Simulation summary

rhombohedral Cd$_2$SSe$_3$Sn$_2$ (R3m), neutral vacant Cd site (next to 3 S and 3 Se), 32-atom cell, from the pure elements / DFT (LDA) / formation enthalpy 0.6 eV
(100) tetragonal MoNTi surface (I$\bar{4}$m2), 8.5 Å film / DFT-PBE / average distance from each atom to its closest neighbor 2.052 angstrom / slab thickness between the outermost nuclei 6.892 angstrom / closest atom–atom distance 2.003 angstrom